- CuSn3O4 (P4mm): PBE+D3(BJ) ρ 6.132 g cm⁻³, mean NN distance 2.135 angstrom, lattice parameter a 3.845 angstrom, cell length c 8.862 angstrom, average Cu-site bond length (4 nearest neighbors) 1.955 angstrom
- CuAuAg6In4 (Cm): DFT-PBEsol ρ 10.58 g cm⁻³, mean NN distance 2.848 angstrom, lattice parameter a 10.20 angstrom, cell length b 9.531 angstrom, cell length c 5.087 angstrom, cell angle beta (conventional cell) 119.8 °
- Ba3 S1 Si1 (Pm-3m, #221): DFT-PBE ρ 3.675 g cm⁻³, mean NN distance 3.235 angstrom, lattice parameter a 5.975 angstrom, average S-site bond length (6 nearest neighbors) 2.988 angstrom
- K3 Na1 O6 W2 (P-3, #147): DFT-r2SCAN ρ 4.104 g cm⁻³, mean NN distance 2.092 angstrom, lattice parameter a 6.265 angstrom, cell length c 7.190 angstrom, average W-site bond length (3 nearest neighbors) 1.786 angstrom
- Nb1 O4 Sc1 (P-4m2, #115): DFT-PBEsol ρ 5.360 g cm⁻³, mean NN distance 2.006 angstrom, lattice parameter a 3.481 angstrom, cell length c 5.159 angstrom, average Sc-site bond length (4 nearest neighbors) 2.044 angstrom
- B1 Fe2 (I4/mcm, #140): DFT-PBEsol ρ 7.866 g cm⁻³, mean NN distance 2.115 angstrom, lattice parameter a 4.987 angstrom, cell length c 4.159 angstrom, average Fe-site bond length (15 nearest neighbors) 2.454 angstrom; vs measured: density = 7.43 g/cm³, a = 5.078 Å (CuAl2 type)
- Cd1 O3 Ti1 (R3c, #161): DFT-PBEsol ρ 6.153 g cm⁻³, mean NN distance 1.942 angstrom, lattice parameter a 5.346 angstrom, cell length c 13.63 angstrom, average Cd-site bond length (6 nearest neighbors) 2.352 angstrom; vs measured: Cd1 O3 Ti1 (orthorhombic, Pnma): density = 6.5 g/cm³ (298 K)
- Fe1 In2 (Fmmm, #69): DFT-PBE ρ 8.004 g cm⁻³, mean NN distance 2.755 angstrom, lattice parameter a 5.373 angstrom, cell length b 9.350 angstrom, cell length c 9.432 angstrom, average In-site bond length (15 nearest neighbors) 3.243 angstrom
- Hf1 O6 Pb2 Zr1 (Pmm2, #25): DFT-PBE ρ 8.791 g cm⁻³, mean NN distance 2.149 angstrom, lattice parameter a 4.155 angstrom, cell length b 8.315 angstrom, cell length c 4.265 angstrom, average Hf-site bond length (6 nearest neighbors) 2.103 angstrom
- In1 O3 Sc1 (P6_3/mmc, #194): DFT-r2SCAN ρ 5.341 g cm⁻³, mean NN distance 2.108 angstrom, lattice parameter a 3.483 angstrom, cell length c 12.29 angstrom, average In-site bond length (5 nearest neighbors) 2.068 angstrom
- Mn1 O4 W1 (Cmmm, #65), (001)-layered antiferromagnetic order: DFT-PBEsol ρ 7.867 g cm⁻³, mean NN distance 1.947 angstrom; vs measured: Mn1 O4 W1 (huebnerite (wolframite type), P2/c): density = 7.228 g/cm³ (298 K, X-ray density, X-ray diffraction)
- O6 Sr3 W1 (R-3, #148): DFT-r2SCAN ρ 5.592 g cm⁻³, mean NN distance 2.100 angstrom, lattice parameter a 9.851 angstrom, cell length c 11.51 angstrom, average Sr-site bond length (6 nearest neighbors) 2.509 angstrom
- Se (Pmc2_1, #26), P = 4 GPa: DFT-PBEsol ρ 6.336 g cm⁻³; vs measured: Se (phase not stated) at ambient pressure: density = 4.79 g/cm³ (given as specific gravity)
- B1 In1 N3 Sc1 (P3m1, #156): DFT-PBEsol ρ 6.061 g cm⁻³, mean NN distance 2.088 angstrom, lattice parameter a 3.026 angstrom, cell length c 7.344 angstrom, average B-site bond length (6 nearest neighbors) 1.979 angstrom
- O6 Pb2 Ti1 Zr1 (P4/mmm, #123): DFT (LDA) ρ 8.364 g cm⁻³, mean NN distance 2.124 angstrom, lattice parameter a 4.024 angstrom, cell length c 7.964 angstrom, average Zr-site bond length (6 nearest neighbors) 2.039 angstrom
- rock-salt GeS: DFT-PBEsol ρ 4.576 g cm⁻³, mean NN distance 2.668 angstrom, lattice parameter a 5.336 angstrom, average S-site bond length (6 nearest neighbors) 2.668 angstrom; vs measured: GeS (amorphous): density = 3.31 g/cm³ (freshly precipitated powder)